First-principles data

Within DFT (r2SCAN), SiC (carborundum) [F$\bar{4}$3m] (uniaxial deformation normal to the (100) planes, Poisson effect suppressed) (remark: past the first instability in r2SCAN) is found to have an in-plane normal stress σ_[010] at σ$_{max}$ (+ for tension) of 3.24 GPa, an in-plane normal stress component orthogonal to [010] at the stress maximum (positive if tensile) of 3.24 GPa, a smallest silicon–carbon separation at maximum stress between atoms that were neighbours at zero strain of 2.14 angstrom and a length of the longest original Si–C bond at the stress maximum of 2.14 angstrom.